Simulation summary

With r²SCAN, we obtain for the B_i-C_i defect pair in Ru (P63/mmc, hexagonal) (supercell: 96 sites, separation: 4.28 Å, shared host neighbors: none, Ru neighbors: 6 for B, 6 for C) a relaxation volume difference ΔΩ_rel (pair minus sum of isolated defects) of 0.1 Å³, a maximum host-atom displacement of 0.13 angstrom, a Bader charge on B of -0.04 e, a d_min(B-Ru) of 2.02 angstrom, a Bader charge on C of -0.84 e and a d_min(C-Ru) of 2.00 angstrom. With HSE06+D3(BJ), we obtain for an O dangling bond (backed by one Al) with added H near the interface of amorphous Al2O3 on monolayer MoS2 (0.3 angstroms inside the Al2O3 (amorphous) from interface 2) (remark: one site in one model; includes a wider rearrangement of the stack; a lower structure may be missing; not checked against measurements) an energy of the passivation reaction with H2 molecules as the atom reservoir, Fermi level at the mid-gap of monolayer MoS2, exothermic < 0 of -1.98 eV. Calculations on a-Al2O3/a-SiO2 interface with a nearby oxygen vacancy (0.5 angstroms inside the Al2O3 (amorphous) from interface 2) with HSE (remark: one site in one model; shallow levels aren't counted; includes a wider rearrangement of the stack; a lower structure may be missing) yield a thermodynamically stable charge state with EF at the valence band maximum of amorphous Al2O3 of 2 e. Calculations on C on As's site next to O on As's site in zinc-blende AlAs (F-43m) (charge 0, Cs symmetry, atom: the defect's C, with 4 Al as neighbours) with r²SCAN (remark: further local modes may be missing) yield an Einstein frequency along the stiffest axis (all other atoms fixed) of 632 cm-1, an Einstein wavenumber along the intermediate principal axis (all other atoms fixed) of 558 cm-1 and a ν̃_E (softest axis, all other atoms fixed) of 528 cm-1. Calculations on SiH4(ads) → SiH3(ads) + H(ads) on Mo(110) at an I precoverage of 6.2 nm⁻² (1.12 nm² surface supercell) with optB88-vdW//rev-vdW-DF2 (remark: the same calculation in rev-vdW-DF2 missed its lab check on clean surfaces' barriers; any barrier to entering the layer is left out; the saddle is mainly another motion than the bond's breaking) yield an energy of the activated complex relative to the reactant in the gas phase of -0.13 eV. Calculations on Al(C2H5)2F on the Al-terminated (10-11) surface of Ni2Al3 with optB88-vdW//rev-vdW-DF2 (remark: the same calculation in rev-vdW-DF2 missed its lab check) yield a chemisorption or physisorption energy (negative if bound) of -2.01 eV and a formation energy relative to Al(s), CH4(g), HF(g) and H2(g) of -0.75 eV. Calculations on gaseous CHBr (name: bromomethylene) with binary-encounter-Bethe (BEB) theory on G0W0 levels//ωB97X-D3(BJ) (remark: not checked against measurements; a ground state's spin is unsure) yield a total electron impact ionisation cross-section at 10 eV of 0.0547 Å², a total electron impact ionisation cross-section at 12 eV of 0.361 Å², a total electron impact ionisation cross-section at 15 eV of 1.27 Å², a total electron impact ionisation cross-section at 20 eV of 2.89 Å², a total electron impact ionisation cross-section at 30 eV of 4.96 Å² and a total electron impact ionisation cross-section at 50 eV of 6.46 Å². With harmonic transition-state theory on r²SCAN+rVV10//rev-vdW-DF2, we obtain for the reaction AlH(CH3)2* → Al(CH3)2* + H* on Al-terminated Al3Ti(110) precovered with 3.6 CH3CH(CH3)O per nm² (1.4 nm² surface supercell) (remark: the same calculation in rev-vdW-DF2 missed its lab check on clean surfaces' barriers; the layer rearranges into a higher form than its reference, and a lower one may exist; an adsorbed state may be short-lived; the barrier may be too low, as DFT didn't follow the whole path) a log₁₀ of the forward rate constant kf (s⁻¹) at 200 °C of 6.9, a log₁₀ of the forward rate constant kf (s⁻¹) at 300 °C of 8.1, a log₁₀ of the forward rate constant kf (s⁻¹) at 400 °C of 9.0 and a log10(k_rev/s⁻¹) at 300 °C, per site at unit coverages of -0.6. With TASK, we obtain for N on Si's site near the interface of pseudomorphic Si0.75Ge0.25 on Si(001) (2.4 Å into the Si from interface 1, Si coordination 4) (remark: one site in one model; the same calculation in HSE06 missed its lab check) a thermodynamic charge transition level ε(0/-1) referenced to the Si0.75Ge0.25 valence band maximum of 0.53 eV. With GGA-PBEsol, we obtain for an isolated Cr adatom at a close-packed step edge of Al(100) a step attachment energy at the ascending step edge, relative to the terrace (negative if bound to the step) of -0.422 eV. With HSE, we obtain for the Ti–B complex (Ti_Mg–B_Mg) in MgO (Fm-3m, cubic) (charge 0, spin 3/2, about C1 symmetry, nucleus: B with 3 O at 1.51 to 1.54 Å and 3 Mg at 2.51 to 2.54 Å, part of the defect, 3.03 Å from the atom with the most spin) (remark: a state with opposed spins is lower; the ground state is unsure; in a test radical the isotropic part was over 25% off the all-electron value) an isotropic component of the boron-11 hyperfine interaction of 223 MHz and an axial part b of the boron-11 hyperfine tensor (where A∥ = a + 2b) of 12.3 MHz. Calculations on a Ga atom (bonded to 5 O; to 6 O without the defect; 3.48 Å from the defect) at an O vacancy (charge +2; the missing O was bonded to 3 Ga; nearest metals Ga at 2.0 Å, Ga at 2.1 Å, Ga at 2.7 Å, Ga at 2.7 Å and Zn at 3.2 Å) in amorphous Ga-Zn mixed oxide with a molar Ga-to-Zn ratio of 5:1 with HSE06 on r²SCAN geometries (remark: such values missed their lab check; a learned potential made the glass; the sign means little, as η is near 1) yield a ⁷¹Ga quadrupolar coupling constant C_Q of 18.5 MHz. Calculations on a Si atom (bonded to N and 3 C; one of 2 alike) of intact adsorbed SiMe3(NHSiMe3) on a-HfO2 (6.7 F/nm²) (areal coverage of 0.84 per square nanometer) with HSE06 ΔSCF on r²SCAN+rVV10 geometries (remark: not checked against measurements; one small patch, and a learned potential made the glass; the surface is metastable, as it has a lower form) yield a Si 2p3/2 core-level shift with respect to Si with N and 3 C neighbors in free SiMe3(NHSiMe3) of 0.46 eV. With B3LYP-D4/C-PCM with no outer waters, we obtain for [Mg(C5H7O2)(OH)(H2O)3](aq) (octahedral, singlet, ligand bound by 2 carbonyl O; ligand, in any protonation state: acetylacetonate) a bond length from Mg to the ligand's carbonyl O of 2.049 angstrom, a Mg–OH bond length of 1.972 angstrom, a distance from Mg to the nearest coordinated water oxygen of 2.152 angstrom and a maximum Mg–O(water) bond length of 2.171 angstrom. Calculations on cleavage through a sheet of Si on Ti sites in the (100) plane of TiN (Fm-3m) (2.79 Si per nm² or 1 per 4 primitive cells of the plane, neutral cell, cut between atomic planes 2.12 Å apart, with Ti and N outermost on both sides) with PBEsol on rescaled r²SCAN geometries (remark: not checked against measurements) yield a change in rigid work of separation per Si atom relative to the pure crystal of -0.06 eV, a maximum traction under rigid separation (estimated at the r2SCAN peak-traction opening) of 34.4 GPa and a peak traction change Δσ_max/σ_max,0 relative to the pure crystal (estimated at the r²SCAN peak opening) of 2.6 %. Calculations on intermediate II of the aqueous-phase cleavage of Si–N in Si(NH2)2F–N(SiH3)2 (silicon nitride cluster) by H3PO4 together with H3O⁺ (3 further explicit waters, etchant at 1 mol/L, its parts already together, associative path; at this point: adduct) with B3LYP-D4/C-PCM yield a Si–N(leaving group) distance of 1.718 angstrom, a new Si–O bond length of 1.668 angstrom and a ∠(new bond, bond to LG) of 111 degrees. With PBEsol on HSE06 geometries, we obtain for Na on In's site in zinc-blende InP (F-43m) (charge -1, spin 1/2, about C3v symmetry, nucleus: In with 4 P at 2.55 to 2.57 Å, 2.56 Å from the atom with the most spin, mean of 3 alike) a ∫(ρ↑ − ρ↓) dV over the atom's Voronoi cell of 0.001 electrons. With r²SCAN-D4//ωB97X-D3(BJ), we obtain for the gas-phase abstraction Ru(C6H6)(chd) + O → Ru(cyclo[CH2CHCHCHCHCH])(C6H6) + OH (chd: 1,3-cyclohexadiene) (remark: the same calculation in ωB97M-V missed its lab check on transition metals' reaction enthalpies) a ΔH of reaction at 298 K of -90.9 kJ mol⁻¹. With r²SCAN on PBEsol geometries, we obtain for Cr_Ta at the 71° mixed 1/2⟨111⟩ dislocation in Ta (Im-3m, cubic) (b = 1/2⟨111⟩, ξ ∥ ⟨111⟩, (110) glide plane, defect repeated periodically every 8.5 Å along the line) (remark: this method missed its lab check) an Eb to the dislocation, positive if attractive of 0.67 eV. Calculations on an ordered alloy with Se on 1 of 16 Si sites in Si (Fd-3m) (neutral Si15Se cell of symmetry R3m, in tension along [111], other stresses relaxed) with r²SCAN (remark: the cell distorts with no load, and only one orientation of that was followed; a metastable form, as the cell has a lower one with no load; on a k-mesh that may miss the band edges) yield a calculated E_LUMO − E_HOMO at tensile strain ε = 0% (0 in case of carrier doping by the impurity) of 0.20 eV, a calculated E_LUMO − E_HOMO at tensile strain ε = 1% (0 in case of carrier doping by the impurity) of 0.18 eV, a calculated E_LUMO − E_HOMO at tensile strain ε = 2.5% (0 in case of carrier doping by the impurity) of 0.15 eV, a calculated E_LUMO − E_HOMO at tensile strain ε = 5% (0 in case of carrier doping by the impurity) of 0.13 eV, a calculated E_LUMO − E_HOMO at tensile strain ε = 7.5% (0 in case of carrier doping by the impurity) of 0.12 eV and a calculated E_LUMO − E_HOMO at tensile strain ε = 10% (0 in case of carrier doping by the impurity) of 0.00 eV. Calculations on a Ga atom (neighbours O at 1.83, 1.85 and 1.91 Å; H at 1.59 Å; nearest metal Zn at 3.08 Å; 1.59 Å from the defect) at interstitial H (charge -1; as H on metal; nearest metals Ga at 1.6 Å, In at 2.3 Å, Zn at 2.7 Å, In at 2.8 Å and In at 3.3 Å) in amorphous oxide with a metal composition of In:Ga:Zn = 3:2:1 with r²SCAN (remark: such values missed their lab check; a learned potential made the glass; usually not the lowest form at this charge) yield a ⁷¹Ga quadrupolar coupling constant C_Q of 19.5 MHz and a quadrupolar asymmetry parameter ηQ of 0.25. Calculations on a single Cu adatom on Pt(111) under 3% of biaxial tension with GGA-PBEsol yield an adatom–Pt bond length (shortest) at the most stable site of 2.46 angstrom, a height h at the preferred adsorption site, above the top atom of the clean surface of 1.73 angstrom, a QTAIM (Bader) charge at the minimum-energy site of 0.31 e, an adatom spin moment magnitude (Hirshfeld) at the preferred adsorption site of 0.00 μB and an energy in the hcp hollow less that in the fcc hollow of 0.077 eV. With r²SCAN, we obtain for an H atom (neighbours Ga at 1.59 Å (which has 4 O), In at 2.01 Å (5 O); nearest O at 2.37 and 2.54 Å) at an O vacancy with one H 3.2 Å away (charge -1; as H on metal; the missing O was bonded to 3 In and 1 Ga; the metals nearest to the vacant site are Ga at 1.7 Å, In at 1.8 Å, In at 2.5 Å, Ga at 3.6 Å and Ga at 3.7 Å) in amorphous In-Ga mixed oxide with a molar In-to-Ga ratio of 1:1 (remark: such values missed their lab check, which had only other elements; a learned potential made the glass; metals trap two of the electrons, and in HSE06 such forms are almost never as stable as charge +1) a NQCC C_Q for ²H of 0.075 MHz and a quadrupolar asymmetry parameter ηQ of 0.14. With r²SCAN+rVV10, we obtain for the band of the symmetric N-H stretch of weakly hydrogen-bonded NH2 bonded to Si (one mode per cell) at the reacting site before the step N-H* + SiMe3(NMe2) → N-SiMe3* + HNMe2 on Si3N4 (amorphous, surface NH2: 4.3 nm⁻², surface NH: 4.3 nm⁻²) (1.2 nm² supercell) (remark: such values missed their lab check in r2SCAN+rVV10; one small patch, and a learned potential made the glass) an ω_harm of 3442 cm-1 and a harmonic wavenumber after deuteration (H → D) of 2490 cm-1.